Calculated properties

- Hdmap adsorbed on Si-terminated NiSi2(111), Hdmap: 1-dimethylamino-2-propanol: optB88-vdW//rev-vdW-DF2 (remark: the same calculation in rev-vdW-DF2 missed its lab check) adsorption energy (negative if bound) -1.14 eV, formation energy (against CH4(g), H2O(g), NH3(g) and H2(g)) 3.34 eV